Computed values

a-Si-K-P-O (cation ratio Si:K:P = 59:30:11) | r²SCAN (remark: a learned potential made the glass) | static dielectric constant ε$_0$ 5.29
a-Ta-Pb-O (cation ratio Ta:Pb = 94:6) | r²SCAN (remark: a learned potential made the glass) | static dielectric constant ε$_0$ 18.3